Compound; System; Theory; Remark; Energy relative to AbC AcB stacking [meV per unit cell]; Interlayer spacing between the facing atomic planes [Å]; Electrostatic potential step (vacuum above minus below) [mV]; Interlayer breathing mode of rigid layers [cm-1]; Electron transfer from the lower layer to the upper [×10¹² cm⁻²]
van der Waals heterobilayer of ZnBr₂ (CdI₂ structure) on SnSe₂, antiparallel, in AbC BaC stacking; sites lettered from the bottom, anions in capitals, strained to a common lattice; r2SCAN+rVV10; not checked against measurements; 1.84; 3.268; 88.9; 26.4; -2.46